Relaxed structures from a DFT study of a Si vacancy near the interface of Al2O3 on 4H-SiC(0001)

They can include metastable forms and reference structures, such as a clean host or a free molecule. Learned potentials proposed many of the starting structures, and made any amorphous part.

A periodic cell (Al50C75H4O81Si74, charge +1, net moment 1 μB), relaxed in r2SCAN:
284
Lattice="11.0974 0 0 -0.4268 11.0892 0 0.2194 0.2714 24.2736" pbc="T T T"
C 8.162 0.772 0.125
C 4.25 4.384 0.146
C 10.311 3.054 0.216
C 7.295 3.725 0.203
C 0.405 8.185 0.216
C 5.561 9.606 0.193
C 0.041 0.049 0.307
C 5.156 1.484 0.31
C 6.43 6.63 0.264
C 3.398 7.494 0.321
C 8.619 8.882 0.324
C 2.584 10.432 0.342
C 2.196 2.296 0.369
C 1.269 5.212 0.368
C 9.427 5.961 0.426
Si 4.693 6.111 0.614
Si 6.473 0.246 0.81
Si 8.592 2.498 0.784
Si 5.597 3.23 0.823
Si 0.439 1.806 0.878
Si 7.705 5.422 0.901
Si 1.667 6.994 0.867
Si 6.808 8.387 0.876
Si 0.864 9.864 0.905
Si 8.978 10.656 0.87
Si 3.478 1.04 0.993
Si 2.599 4.017 0.985
Si 10.678 4.719 1.041
Si 9.879 7.68 1.001
Si 3.951 9.161 0.985
C 6.468 0.306 2.728
C 8.588 2.522 2.72
C 5.574 3.25 2.729
C 3.47 1.026 2.831
C 0.483 1.781 2.774
C 2.604 3.987 2.828
C 7.666 5.484 2.78
C 1.777 6.947 2.768
C 6.708 8.445 2.843
C 0.954 9.884 2.792
C 9.018 10.651 2.765
C 10.695 4.736 2.874
C 9.834 7.697 2.853
C 4.058 9.107 2.892
Si 1.754 0.536 3.425
Si 9.859 1.295 3.398
Si 6.89 2.028 3.367
Si 3.896 2.755 3.433
Si 8.97 4.234 3.435
Si 5.984 4.942 3.389
Si 3.041 5.699 3.399
Si 8.078 7.217 3.441
Si 2.257 8.656 3.444
Si 10.305 9.425 3.429
Si 7.301 10.178 3.407
Si 4.365 10.906 3.438
Si 0.886 3.495 3.458
Si 0.042 6.468 3.467
C 5.284 8.357 3.554
C 5.205 8.051 5.101
C 1.758 0.561 5.309
C 9.871 1.318 5.294
C 6.878 2.051 5.27
C 3.897 2.786 5.308
C 0.912 3.521 5.327
C 8.999 4.26 5.313
C 6.007 5.015 5.263
C 3.058 5.755 5.275
C 0.06 6.479 5.333
C 8.152 7.223 5.314
C 2.197 8.694 5.319
C 10.3 9.446 5.31
C 7.321 10.198 5.292
C 4.33 10.938 5.31
Si 4.762 6.292 5.849
Si 6.463 0.328 5.928
Si 3.466 1.062 5.934
Si 0.482 1.793 5.941
Si 8.579 2.536 5.931
Si 5.602 3.281 5.918
Si 2.624 4.02 5.931
Si 10.719 4.752 5.947
Si 7.728 5.503 5.926
Si 1.767 6.978 5.942
Si 9.867 7.72 5.934
Si 6.885 8.479 5.91
Si 3.908 9.212 5.913
Si 0.911 9.925 5.939
Si 9.021 10.683 5.929
C 6.453 0.325 7.805
C 3.469 1.067 7.809
C 0.487 1.796 7.82
C 8.577 2.54 7.815
C 5.615 3.297 7.797
C 2.623 4.028 7.81
C 10.72 4.753 7.823
C 7.734 5.506 7.8
C 4.76 6.274 7.758
C 1.768 6.965 7.82
C 9.869 7.724 7.805
C 6.87 8.463 7.794
C 3.904 9.197 7.805
C 0.916 9.922 7.817
C 9.017 10.682 7.808
Si 8.149 0.811 8.447
Si 5.181 1.566 8.428
Si 2.199 2.299 8.448
Si 10.289 3.02 8.442
Si 4.336 4.535 8.417
Si 9.442 6.005 8.446
Si 6.462 6.738 8.444
Si 3.474 7.476 8.444
Si 8.583 8.954 8.438
Si 10.732 11.152 8.444
Si 7.317 3.798 8.457
Si 1.334 5.244 8.459
Si 0.48 8.195 8.453
Si 5.604 9.689 8.461
Si 2.618 10.433 8.451
C 8.126 0.803 10.338
C 5.181 1.577 10.296
C 10.277 3.005 10.32
C 4.334 4.519 10.316
C 9.458 6.018 10.315
C 6.468 6.728 10.329
C 3.462 7.466 10.342
C 0.487 8.181 10.343
C 8.576 8.957 10.314
C 10.735 11.137 10.325
C 2.206 2.303 10.354
C 7.326 3.817 10.369
C 1.331 5.225 10.361
C 5.592 9.681 10.364
C 2.617 10.443 10.354
Si 0.483 1.783 10.909
Si 8.56 2.524 10.903
Si 5.625 3.293 10.92
Si 2.633 4.027 10.942
Si 10.692 4.746 10.948
Si 4.769 6.245 10.942
Si 9.003 10.675 10.913
Si 6.411 0.32 10.982
Si 3.494 1.086 10.958
Si 7.785 5.564 11.033
Si 1.757 6.94 10.963
Si 9.86 7.74 10.961
Si 6.876 8.445 10.997
Si 3.885 9.187 10.957
Si 0.914 9.9 10.956
H 0.52 1.739 12.384
H 4.738 6.214 12.432
O 10.578 4.681 12.531
O 9.076 10.747 12.547
O 6.19 0.381 12.615
O 3.634 1.17 12.635
O 8.439 2.462 12.564
O 5.609 3.216 12.591
O 2.786 4.036 12.622
O 1.838 6.888 12.626
O 9.746 7.912 12.614
O 6.909 8.309 12.595
O 3.77 9.276 12.608
O 0.896 9.697 12.6
O 7.989 5.729 12.662
Al 4.255 10.845 13.478
Al 4.022 2.919 13.558
Al 8.106 7.439 13.556
Al 6.904 2.359 13.746
Al 9.36 4.104 13.665
Al 2.004 8.492 13.678
Al 10.164 9.442 13.694
Al 9.571 1.051 13.762
Al 2.553 5.43 13.931
O 10.334 2.626 14.14
O 10.487 11.126 14.416
O 7.966 1.032 14.609
O 5.142 1.955 14.631
O 7.735 3.772 14.588
O 8.692 8.92 14.618
O 2.715 10.145 14.6
O 3.935 4.402 14.729
O 2.872 7.09 14.729
O 0.466 8.756 14.77
O 2.042 1.688 14.889
Al 1.101 11.065 14.875
O 1.266 4.556 14.96
Al 0.712 2.806 15.064
O 9.759 5.235 15.052
O 5.151 10.474 15.139
O 7.62 6.827 15.239
Al 7.94 5.14 15.721
Al 6.693 11.18 15.782
Al 0.134 5.494 15.976
Al 3.82 9.616 16.062
Al 4.742 1.374 16.239
Al 8.147 8.382 16.219
Al 4.44 4.396 16.416
Al 2.835 7.162 16.488
O 10.959 2.378 16.64
O 0.969 6.889 16.633
Al 0.37 8.617 16.593
O 0.586 10.672 16.621
O 6.23 4.387 16.761
O 4.53 8.005 16.819
O 2.305 8.881 16.849
O 6.4 1.379 16.895
O 7.363 10.009 16.907
O 3.468 11.121 17.029
O 4.052 2.773 17.129
O 9.703 8.461 17.149
O 8.875 5.045 17.318
O 3.251 5.534 17.268
Al 0.232 0.931 17.57
O 0.34 4.696 17.634
Al 6.854 2.948 17.681
O 7.295 7.437 17.72
Al 10.036 3.557 17.752
Al 1.92 10.432 17.86
O 8.529 2.608 18.095
Al 5.63 7.769 18.19
O 1.842 1.088 18.396
Al 1.874 5.158 18.407
Al 8.636 6.453 18.36
Al 3.284 2.103 18.568
O 0.57 9.068 18.641
O 9.66 11.205 18.561
Al 7.12 10.299 18.691
O 5.546 9.46 18.902
Al 9.886 9.052 18.965
O 10.633 2.601 19.242
O 2.384 3.545 19.202
O 2.707 9.958 19.343
Al 9.153 1.449 19.407
O 6.161 3.441 19.355
O 9.811 7.224 19.419
O 4.602 1.168 19.471
O 5.358 6.443 19.505
O 7.363 0.799 19.568
O 8.188 9.294 19.628
O 1.685 6.423 19.678
Al 4.307 10.455 19.669
O 8.131 5.488 19.772
Al 1.769 8.412 19.846
Al 6.471 5.095 19.936
Al 1.024 2.806 20.108
Al 5.94 2.012 20.432
O 3.348 8.092 20.657
Al 9.429 6.274 20.922
Al 4.426 6.859 21.031
O 10.187 9.657 21.021
O 1.52 1.333 21.058
O 9.621 1.136 21.215
O 0.687 4.156 21.184
Al 1.495 5.803 21.416
Al 8.486 9.165 21.427
O 4.492 10.307 21.439
O 1.359 9.109 21.535
Al 10.731 11.323 21.501
O 4.426 2.514 21.604
O 3.424 5.445 21.598
O 11.017 6.842 21.736
O 8.265 7.368 21.722
O 7.207 2.323 21.792
O 6.437 5.13 21.787
O 5.707 7.854 21.871
O 9.251 4.673 22.016
O 7.24 10.348 21.974
Al 2.997 1.387 22.133
Al 3.017 9.308 22.064
Al 8.254 0.923 22.381
Al 7.66 3.938 22.505
Al -0.04 8.54 22.522
Al 5.729 9.583 22.498
Al 3.916 4.014 22.575
Al 6.868 6.764 22.573
Al 10.845 4.174 22.721
O 2.792 10.922 23.086
O 0.398 0.268 23.158
O 2.597 2.777 23.17
O 1.223 5.239 23.214
O 3.527 8.048 23.177
O 9.284 9.107 23.17
H 5.35 1.741 23.49
H 9.704 6.284 23.613

A periodic cell (Al50C75H4O81Si74, charge +1, net moment 1 μB), relaxed in r2SCAN:
284
Lattice="11.0974 0 0 -0.4268 11.0892 0 0.2194 0.2714 24.2736" pbc="T T T"
Si 3.828 9.09 0.048
C 8.152 0.764 0.121
C 5.582 9.629 0.09
C 2.525 10.496 0.059
C 10.3 3.041 0.244
C 7.29 3.716 0.219
C 4.266 4.435 0.227
C 6.446 6.632 0.181
C 0.409 8.163 0.221
C 0.026 0.06 0.31
C 5.162 1.502 0.305
C 8.646 8.88 0.273
C 2.2 2.326 0.387
C 1.256 5.191 0.414
C 9.433 5.942 0.437
C 3.394 7.392 0.532
Si 6.818 8.386 0.72
Si 6.454 0.223 0.775
Si 8.578 2.48 0.792
Si 4.739 6.17 0.796
Si 0.872 9.862 0.827
Si 3.479 1.015 0.914
Si 0.444 1.808 0.89
Si 5.592 3.247 0.853
Si 7.698 5.424 0.883
Si 1.657 6.965 0.889
Si 8.966 10.647 0.858
Si 2.622 4.03 1.032
Si 9.875 7.663 0.991
Si 10.67 4.697 1.073
C 6.462 0.269 2.716
C 8.583 2.479 2.736
C 6.666 8.346 2.716
C 0.985 9.851 2.749
C 3.495 0.939 2.789
C 0.492 1.752 2.792
C 5.586 3.275 2.768
C 7.713 5.434 2.788
C 4.793 6.385 2.768
C 1.699 6.904 2.811
C 8.991 10.591 2.767
C 2.64 4.003 2.878
C 10.695 4.694 2.905
C 9.811 7.668 2.855
C 5.145 7.935 2.931
C 4.125 8.902 3.034
Si 1.772 0.492 3.403
Si 9.847 1.248 3.397
Si 6.875 2.003 3.368
Si 3.918 2.719 3.425
Si 8.974 4.193 3.44
Si 6.007 5.029 3.407
Si 3.067 5.774 3.43
Si 8.055 7.17 3.398
Si 2.265 8.579 3.415
Si 10.31 9.385 3.403
Si 7.244 10.086 3.366
Si 4.396 10.767 3.393
Si 0.908 3.477 3.473
Si 0.007 6.435 3.481
C 1.759 0.509 5.304
C 9.852 1.256 5.303
C 6.867 2 5.288
C 3.898 2.722 5.319
C 8.987 4.211 5.335
C 6.003 5.002 5.316
C 3.056 5.741 5.332
C 8.09 7.18 5.311
C 2.212 8.629 5.329
C 10.303 9.396 5.304
C 7.262 10.097 5.287
C 4.335 10.829 5.309
C 0.908 3.479 5.35
C 0.027 6.437 5.36
Si 6.447 0.274 5.938
Si 3.461 0.994 5.94
Si 0.473 1.742 5.941
Si 8.568 2.484 5.944
Si 5.595 3.238 5.94
Si 9.842 7.684 5.946
Si 0.913 9.882 5.947
Si 9.004 10.616 5.927
Si 2.623 3.97 5.951
Si 10.704 4.703 5.965
Si 7.717 5.449 5.957
Si 4.738 6.191 6.02
Si 1.742 6.928 5.977
Si 6.869 8.411 6.011
Si 3.882 9.146 6.008
C 6.441 0.266 7.826
C 3.464 1.01 7.824
C 0.477 1.745 7.827
C 8.566 2.489 7.834
C 5.606 3.245 7.826
C 2.618 3.976 7.836
C 10.712 4.706 7.846
C 7.728 5.462 7.836
C 9.851 7.682 7.823
C 0.908 9.875 7.831
C 8.998 10.626 7.815
C 4.745 6.206 7.877
C 1.755 6.922 7.857
C 6.855 8.408 7.868
C 3.89 9.143 7.874
Si 8.138 0.762 8.466
Si 5.173 1.514 8.453
Si 2.187 2.246 8.461
Si 10.28 2.971 8.458
Si 7.31 3.748 8.484
Si 4.321 4.459 8.478
Si 1.324 5.193 8.483
Si 9.437 5.958 8.472
Si 6.462 6.676 8.519
Si 3.451 7.424 8.516
Si 0.467 8.151 8.476
Si 8.582 8.91 8.478
Si 5.59 9.646 8.523
Si 2.599 10.392 8.487
Si 10.719 11.105 8.451
C 5.174 1.528 10.324
C 10.27 2.963 10.339
C 9.456 5.98 10.339
C 10.725 11.094 10.333
C 8.117 0.757 10.364
C 2.195 2.257 10.367
C 7.319 3.775 10.396
C 4.325 4.465 10.367
C 1.328 5.183 10.382
C 6.465 6.68 10.396
C 3.454 7.426 10.405
C 0.482 8.143 10.368
C 8.572 8.918 10.353
C 5.58 9.633 10.424
C 2.607 10.402 10.386
Si 0.474 1.739 10.925
Si 8.553 2.482 10.925
Si 9.001 10.639 10.944
Si 6.403 0.278 11.024
Si 3.482 1.047 10.984
Si 5.62 3.243 10.958
Si 2.617 3.977 10.972
Si 10.691 4.704 10.966
Si 4.759 6.193 10.995
Si 1.745 6.896 10.999
Si 9.861 7.699 10.991
Si 6.878 8.403 11.05
Si 3.868 9.153 11.022
Si 0.902 9.864 10.976
Si 7.792 5.515 11.073
H 0.513 1.687 12.399
O 10.592 4.658 12.547
H 4.724 6.159 12.486
O 8.428 2.435 12.581
O 5.604 3.174 12.628
O 2.759 3.994 12.647
O 9.774 7.88 12.641
O 6.933 8.272 12.646
O 0.894 9.676 12.623
O 9.105 10.732 12.577
O 6.179 0.339 12.653
O 3.613 1.145 12.654
O 8.027 5.677 12.701
O 1.837 6.854 12.66
O 3.722 9.267 12.68
Al 3.992 2.89 13.591
Al 8.149 7.422 13.603
Al 4.247 10.882 13.562
Al 9.348 4.124 13.678
Al 2.06 8.492 13.696
Al 10.216 9.438 13.712
Al 9.586 1.045 13.793
Al 6.914 2.355 13.775
Al 2.56 5.437 13.936
O 10.333 2.631 14.141
O 10.506 11.124 14.464
O 7.973 1.031 14.625
O 5.095 1.884 14.641
O 7.734 3.77 14.614
O 8.767 8.892 14.641
O 3.949 4.415 14.713
O 2.885 7.105 14.747
O 2.76 10.2 14.707
O 0.54 8.786 14.805
O 2.046 1.698 14.903
Al 1.121 11.067 14.933
O 1.273 4.577 14.959
Al 0.713 2.825 15.062
O 9.76 5.248 15.062
O 5.161 10.499 15.233
O 7.633 6.836 15.269
Al 7.919 5.145 15.755
Al 6.718 11.211 15.832
Al 0.143 5.53 15.962
Al 3.862 9.61 16.162
Al 4.739 1.345 16.285
Al 8.207 8.411 16.251
Al 4.445 4.411 16.4
Al 2.88 7.172 16.508
O 10.964 2.395 16.628
Al 0.433 8.652 16.621
O 1.005 6.91 16.662
O 0.65 10.656 16.684
O 6.223 4.386 16.763
O 4.576 7.977 16.769
O 6.392 1.405 16.906
O 7.468 10.049 16.9
O 3.986 2.789 17.044
O 2.37 8.888 16.991
O 9.779 8.504 17.188
O 8.865 5.088 17.335
O 3.251 5.538 17.267
O 3.592 11.061 17.273
Al 0.247 0.951 17.545
O 0.317 4.719 17.593
Al 6.847 2.955 17.718
Al 10.009 3.587 17.717
O 7.344 7.501 17.732
O 8.533 2.604 18.003
Al 1.908 10.448 18.066
Al 5.65 7.8 18.168
O 1.832 1.169 18.363
Al 1.839 5.178 18.363
Al 8.681 6.51 18.38
Al 3.225 2.237 18.525
O 9.726 11.228 18.584
O 0.668 9.097 18.721
Al 7.183 10.291 18.689
O 5.559 9.537 18.756
Al 9.944 9.114 19.013
O 10.566 2.687 19.23
O 2.322 3.622 19.192
O 4.619 1.467 19.34
Al 4.387 10.767 19.344
Al 9.134 1.475 19.372
O 6.241 3.484 19.384
O 5.381 6.422 19.411
O 9.88 7.259 19.443
O 7.414 0.794 19.486
O 8.244 9.299 19.641
O 1.611 6.33 19.717
O 2.678 10.417 19.692
O 8.163 5.549 19.782
Al 6.507 5.133 19.937
Al 1.661 8.132 19.861
Al 0.944 2.897 20.086
O 3.424 8.184 20.136
Al 5.839 2.112 20.512
Al 9.428 6.283 20.946
Al 4.396 6.978 20.851
O 1.424 1.464 21.038
O 10.279 9.71 21.012
O 4.733 10.711 21.116
O 9.573 1.188 21.194
O 0.656 4.18 21.23
Al 8.543 9.178 21.447
Al 3.017 9.773 21.415
Al 11.106 0.331 21.505
Al 1.46 5.794 21.502
O 1.484 8.818 21.519
O 4.363 2.722 21.577
O 3.393 5.65 21.652
O 8.284 7.391 21.735
O 5.736 7.854 21.663
O 7.149 2.322 21.813
O 6.43 5.13 21.773
O 10.993 6.817 21.767
O 7.28 10.33 21.946
O 9.225 4.664 22.033
Al 2.913 1.641 22.055
Al 5.639 9.64 22.264
Al 8.211 0.914 22.366
Al 7.63 3.942 22.522
Al 6.83 6.796 22.511
Al 0.027 8.515 22.53
Al 3.938 4.201 22.637
O 3.917 8.996 22.709
Al 10.806 4.171 22.76
O 2.626 11.15 22.817
O 9.368 9.122 23.142
O 0.316 0.335 23.159
O 2.58 2.934 23.2
O 1.19 5.245 23.264
H 5.371 1.786 23.484
H 9.718 6.263 23.623

A periodic cell (Al50C75H4O81Si74, charge +2), relaxed in r2SCAN:
284
Lattice="11.0974 0 0 -0.4268 11.0892 0 0.2194 0.2714 24.2736" pbc="T T T"
C 8.198 0.808 0.112
C 10.355 3.108 0.196
C 7.342 3.769 0.182
C 4.316 4.482 0.197
C 6.499 6.688 0.176
C 0.448 8.255 0.167
C 5.614 9.676 0.212
C 0.063 0.1 0.298
C 5.202 1.558 0.334
C 3.451 7.545 0.336
C 8.667 8.933 0.29
C 2.603 10.542 0.345
C 2.248 2.379 0.385
C 1.305 5.278 0.358
C 9.481 6.01 0.403
Si 4.773 6.238 0.704
Si 6.516 0.306 0.803
Si 8.634 2.538 0.76
Si 5.645 3.312 0.845
Si 1.696 7.051 0.832
Si 6.871 8.425 0.753
Si 0.483 1.862 0.853
Si 7.755 5.471 0.859
Si 3.951 9.236 0.859
Si 0.892 9.929 0.895
Si 9.006 10.703 0.865
Si 3.524 1.122 1.01
Si 2.658 4.102 0.99
Si 10.723 4.764 1.031
Si 9.922 7.726 0.97
C 6.495 0.348 2.731
C 8.623 2.542 2.709
C 4.811 6.493 2.735
C 0.52 1.812 2.764
C 5.622 3.349 2.755
C 2.672 4.081 2.844
C 7.753 5.491 2.76
C 1.745 6.991 2.753
C 9.846 7.731 2.834
C 6.666 8.389 2.762
C 4.111 9.05 2.846
C 0.981 9.92 2.787
C 9.01 10.646 2.767
C 3.525 1.044 2.851
C 10.736 4.761 2.866
C 5.194 7.984 2.903
Si 1.79 0.568 3.417
Si 9.878 1.31 3.385
Si 6.916 2.082 3.367
Si 3.949 2.813 3.438
Si 0.94 3.54 3.448
Si 9.018 4.251 3.417
Si 6.046 5.096 3.378
Si 3.079 5.847 3.402
Si 0.048 6.498 3.45
Si 8.101 7.21 3.393
Si 2.267 8.664 3.409
Si 10.323 9.445 3.417
Si 7.27 10.164 3.379
Si 4.422 10.881 3.42
C 1.78 0.569 5.304
C 9.878 1.312 5.288
C 6.895 2.064 5.277
C 3.925 2.793 5.318
C 0.934 3.534 5.325
C 9.017 4.268 5.308
C 6.028 5.069 5.284
C 3.079 5.798 5.302
C 0.061 6.494 5.328
C 8.123 7.233 5.293
C 2.247 8.685 5.306
C 10.323 9.449 5.303
C 7.29 10.157 5.282
C 4.364 10.886 5.309
Si 6.477 0.336 5.934
Si 3.482 1.058 5.935
Si 0.495 1.8 5.935
Si 8.597 2.543 5.933
Si 5.621 3.3 5.932
Si 2.643 4.028 5.943
Si 10.733 4.759 5.946
Si 7.745 5.502 5.94
Si 9.874 7.734 5.935
Si 0.936 9.939 5.939
Si 9.033 10.674 5.924
Si 4.755 6.235 6.001
Si 1.768 6.981 5.961
Si 6.909 8.468 5.995
Si 3.903 9.207 6.006
C 6.463 0.318 7.809
C 3.483 1.059 7.809
C 0.496 1.793 7.813
C 8.587 2.538 7.816
C 5.626 3.296 7.811
C 2.634 4.026 7.821
C 10.731 4.752 7.822
C 7.746 5.506 7.814
C 4.762 6.252 7.848
C 1.773 6.967 7.836
C 9.871 7.722 7.804
C 6.873 8.453 7.84
C 0.928 9.919 7.813
C 9.019 10.674 7.801
C 3.911 9.188 7.857
Si 5.192 1.562 8.439
Si 10.299 3.017 8.444
Si 10.739 11.151 8.442
Si 8.16 0.811 8.452
Si 2.205 2.293 8.451
Si 7.328 3.792 8.474
Si 4.338 4.504 8.467
Si 1.338 5.237 8.473
Si 9.455 5.998 8.458
Si 6.478 6.719 8.494
Si 3.467 7.466 8.498
Si 0.483 8.194 8.461
Si 8.601 8.953 8.457
Si 5.614 9.696 8.5
Si 2.616 10.438 8.473
C 8.134 0.795 10.34
C 5.186 1.565 10.303
C 10.284 2.996 10.317
C 9.464 6.008 10.323
C 0.487 8.176 10.343
C 8.582 8.949 10.323
C 10.739 11.129 10.321
C 2.209 2.292 10.352
C 7.33 3.805 10.384
C 4.337 4.503 10.352
C 1.334 5.215 10.37
C 6.472 6.717 10.36
C 3.464 7.458 10.378
C 5.6 9.677 10.387
C 2.619 10.434 10.361
Si 0.487 1.774 10.913
Si 8.572 2.514 10.911
Si 5.628 3.276 10.949
Si 9.01 10.667 10.919
Si 6.421 0.319 10.998
Si 3.494 1.075 10.962
Si 2.629 4.011 10.96
Si 10.694 4.73 10.96
Si 4.771 6.232 10.979
Si 1.751 6.931 10.977
Si 9.865 7.727 10.969
Si 6.884 8.437 11.019
Si 3.891 9.184 10.983
Si 0.916 9.891 10.965
Si 7.792 5.549 11.05
H 0.519 1.731 12.387
O 10.564 4.636 12.539
H 4.744 6.201 12.466
O 6.204 0.401 12.631
O 3.624 1.149 12.632
O 8.456 2.439 12.569
O 5.6 3.178 12.614
O 2.769 4.003 12.634
O 1.811 6.877 12.628
O 9.745 7.889 12.614
O 6.912 8.299 12.612
O 3.794 9.284 12.623
O 0.903 9.686 12.601
O 9.082 10.727 12.55
O 7.984 5.711 12.673
Al 4.258 10.854 13.508
Al 3.998 2.859 13.578
Al 8.102 7.407 13.567
Al 6.895 2.296 13.739
Al 9.352 4.044 13.678
Al 1.988 8.449 13.688
Al 10.154 9.41 13.696
Al 9.576 1.011 13.787
Al 2.543 5.366 13.958
O 10.332 2.581 14.179
O 10.488 11.083 14.43
O 7.965 0.989 14.612
O 5.104 1.856 14.636
O 7.716 3.719 14.584
O 8.684 8.886 14.615
O 2.711 10.11 14.61
O 3.919 4.326 14.739
O 2.863 7.028 14.721
O 0.449 8.701 14.743
O 2.051 1.641 14.892
Al 1.104 11.022 14.884
O 1.25 4.5 14.969
O 9.732 5.189 15.049
Al 0.716 2.749 15.099
O 7.613 6.787 15.238
O 5.143 10.43 15.151
Al 7.917 5.09 15.714
Al 6.686 11.139 15.781
Al 0.104 5.441 15.967
Al 3.81 9.548 16.058
Al 8.139 8.345 16.215
Al 4.728 1.285 16.266
Al 4.421 4.31 16.424
Al 2.816 7.095 16.481
O 0.938 6.834 16.61
Al 0.348 8.561 16.551
O 0.605 10.593 16.619
O 11.001 2.295 16.686
O 6.206 4.323 16.755
O 4.511 7.954 16.793
O 2.272 8.802 16.806
O 6.392 1.328 16.906
O 7.353 9.968 16.897
O 4.016 2.683 17.139
O 9.697 8.45 17.13
O 3.491 11.013 17.097
O 3.235 5.46 17.238
O 8.837 4.968 17.319
Al 0.264 0.828 17.586
O 0.307 4.644 17.613
Al 6.863 2.903 17.682
O 7.277 7.387 17.698
Al 10.032 3.485 17.765
Al 1.923 10.269 17.899
O 8.533 2.53 18.095
Al 5.62 7.75 18.149
Al 8.594 6.385 18.345
Al 1.855 5.085 18.36
O 1.864 0.907 18.465
Al 3.238 2.023 18.584
O 9.658 11.152 18.561
O 0.538 9.06 18.673
Al 7.089 10.29 18.666
Al 9.837 9.037 18.95
O 5.538 9.426 18.881
O 2.339 3.477 19.167
O 10.615 2.595 19.297
O 6.139 3.412 19.34
O 2.824 9.57 19.293
Al 9.173 1.396 19.434
O 9.789 7.18 19.363
O 4.552 1.112 19.521
O 5.253 6.462 19.483
O 7.336 0.774 19.576
O 1.726 6.392 19.57
O 8.128 9.257 19.586
Al 4.286 10.41 19.623
O 8.055 5.49 19.774
Al 6.394 5.081 19.923
Al 1.626 8.315 19.892
Al 0.992 2.86 20.169
Al 5.965 1.986 20.43
Al 9.426 6.306 20.893
Al 4.292 6.86 20.984
O 10.09 9.575 20.971
O 1.55 1.41 21.1
O 9.666 1.008 21.197
O 0.722 4.266 21.174
O 2.814 7.792 21.202
Al 1.602 5.923 21.4
Al 8.396 9.163 21.386
O 4.373 10.18 21.385
O 1.219 9.582 21.49
Al -0.227 11.193 21.46
O 4.509 2.533 21.626
O 3.479 5.372 21.564
O 0.004 6.999 21.62
O 8.219 7.372 21.678
O 7.279 2.314 21.767
O 6.413 5.079 21.777
O 5.578 7.786 21.832
O 9.29 4.742 21.998
O 7.134 10.306 21.973
Al 3.038 1.505 22.129
Al 2.852 9.451 22.115
Al 8.286 0.87 22.357
Al 7.705 3.941 22.471
Al 6.816 6.741 22.503
Al -0.096 8.644 22.471
Al 5.587 9.521 22.53
Al 4.057 4.06 22.61
Al 10.895 4.263 22.708
O 9.262 9.11 23.142
O 2.795 11.075 23.111
O 2.678 2.881 23.191
O 1.236 5.36 23.202
O -0.123 11.325 23.156
O 3.763 8.611 23.358
H 5.397 1.82 23.513
H 9.753 6.33 23.588
